{"compound": "beta-silicon nitride", "system": "P_N defect, charge -1, spin 1/2, on the N site with 3 Si at a mean 1.74 Å, about C1 symmetry, nucleus: Si with 4 N at 1.72 to 1.80 Å and 1 Si at 2.45 Å, 2.45 Å from the atom with the most spin", "method": "HSE", "remark": "this charge is never the stable one; the isotropic part lacks core polarization", "isotropic HFCC of ²⁹Si [MHz]": -35.6, "anisotropic part b of the silicon-29 hyperfine interaction (where A∥ = a + 2b) [MHz]": -17.4}
{"compound": "sinoite (disilicon dinitride oxide)", "system": "(H_i + V_Si) complex, charge -2, spin 1/2, about C1 symmetry, nucleus: Si with 3 N at 1.63 to 1.77 Å and 1 O at 1.67 Å, 4.58 Å from the atom with the most spin", "method": "PBEsol on HSE06 geometries", "remark": "the isotropic part lacks core polarization", "isotropic HFCC of ²⁹Si [MHz]": -9.96, "anisotropic part b of the silicon-29 hyperfine interaction (where A∥ = a + 2b) [MHz]": -1.38}
{"compound": "alpha-quartz silica", "space_group": "P3221, no. 154", "system": "(H_i + Al_Si) complex, charge -1, spin 1/2, about C1 symmetry, nucleus: Si with 4 O at 1.57 to 1.63 Å, 3.52 Å from the atom with the most spin", "method": "DD-PBE0 on HSE06 geometries", "remark": "this charge is never the stable one; the isotropic part lacks core polarization", "isotropic HFCC of ²⁹Si [MHz]": -5.38, "anisotropic part b of the silicon-29 hyperfine interaction (where A∥ = a + 2b) [MHz]": -0.67}
{"compound": "silicon-I", "system": "(Zn_Si + C_Si) complex, charge 0, spin 1, about C3v symmetry, nucleus: Si with 4 Si at 2.35 to 2.37 Å, 3.86 Å from the atom with the most spin, mean of 6 alike", "method": "DD-PBE0 on HSE06 geometries", "remark": "the isotropic part lacks core polarization", "isotropic HFCC of ²⁹Si [MHz]": -6.07, "anisotropic part b of the silicon-29 hyperfine interaction (where A∥ = a + 2b) [MHz]": -2.39}